## cubic-derived (Fm-3m) ZrO2 (100) film with 6 layers of metal ions and vacuum on both sides, double-sided H2O adsorption, 2 per side per 26 Å² cell
r²SCAN+rVV10 results
remark: not checked against measurements; the film left that phase as it relaxed, and what it became depends on the search; sensitive to the arrangement of H
average bond length of OH bonded to 2 cations on the surface with the lower vacuum level: 2.21 Å
average Bader charge of OH bonded to 2 cations on the surface with the lower vacuum level: -0.68 e

## reaction Ti(CH3)2Cp2* → Ti(CH2)(CH3)Cp2* + H* on Si-terminated C54-TiSi2(111) precovered with 3.9 N(CH3)2 per nm², 1.82 nm² surface supercell
RPBE//rev-vdW-DF2 results
remark: the barrier may be too high, as the path starts above the reactants' lowest state; the layer rearranges into a higher form than its reference, and a lower one may exist; the search may have missed a lower arrangement of the layer; only an estimate, as no saddle converged; the reactant is unbound in this method, so this means little
activation barrier relative to the adsorbed reactant: 3.99 eV

## amorphous In-Ga-Zn oxide (In:Ga:Zn = 2:3:1), Ga atom (bonded to 4 O; 3.17 Å from the defect) at an O vacancy (charge +2; the missing O was bonded to 1 In and 2 Ga; nearest metals Ga at 2.3 Å, Ga at 2.4 Å, In at 2.6 Å, Zn at 2.8 Å and Ga at 3.1 Å)
r2SCAN meta-GGA results
remark: not checked against measurements; a learned potential made the glass; includes a lasting rearrangement of the glass; without the cell's charged background, about 0.2 eV higher per unit of positive charge; with the core hole its sign may differ
initial-state Ga 1s core-level shift (CLS) from the mean Ga binding energy in the defect-free film: 0.30 eV
initial-state Ga 1s core-level shift (CLS) from the same atom's binding energy in the pristine structure: 0.27 eV

## bare CoSi2(111), ending in a Si-Co-Si trilayer, ordered monolayer of the phosphonic acid C18H39O3P (R-PO(OH)2 → RPO3H* + ½ H2, R = octadecyl), 4.1 molecules per nm², 2 per cell
BEEF-vdW on rev-vdW-DF2 geometries results
remark: this kind of calculation missed its lab check; such changes were mostly too negative; a proton has passed between the heads, so the equation gives their average form; includes a rearrangement of the surface
work function shift relative to the uncoated surface: -3.07 eV